Calculated properties

r²SCAN run on Ba2CaAu3Sn4 (P-4m2) finished: states at Fermi level with spin-orbit coupling = 0.44 per eV per atom
r²SCAN run on Ag2Au2Zn (C2/c) finished: states at Fermi level with spin-orbit coupling = 0.27 per eV per atom
r²SCAN run on A15 Cr3Ir finished: states at Fermi level with spin-orbit coupling = 0.92 per eV per atom, cohesive energy with spin-orbit coupling = 4.26 eV/atom
r²SCAN run on AuSb2As (Cm) finished: states at Fermi level with spin-orbit coupling = 0.33 per eV per atom
r2SCAN+rVV10 run on Ca2GaSbP (P21/m) finished: states at Fermi level with spin-orbit coupling = 0.38 per eV per atom
r2SCAN+rVV10 run on Sr2GaGeTe5 (Cmc21) finished: states at Fermi level with spin-orbit coupling = 0.32 per eV per atom
r²SCAN run on TiWMn2 (P4/mmm) finished: states at Fermi level with spin-orbit coupling = 0.22 per eV per atom, cohesive energy with spin-orbit coupling = 4.73 eV/atom
r²SCAN run on Ti2Ir3Zn2 (C2/m) finished: states at Fermi level with spin-orbit coupling = 0.47 per eV per atom, cohesive energy with spin-orbit coupling = 5.14 eV/atom
r2SCAN+rVV10 run on Cu2SbBr6 (C2/m) finished: states at Fermi level with spin-orbit coupling = 0.45 per eV per atom
r²SCAN run on Rb3TlF7 (Cm) finished: states at Fermi level with spin-orbit coupling = 0.21 per eV per atom
r²SCAN run on YPt2In (Amm2) finished: states at Fermi level with spin-orbit coupling = 0.33 per eV per atom
r²SCAN run on Sr2PtAlO6 (P-1) finished: states at Fermi level with spin-orbit coupling = 0.33 per eV per atom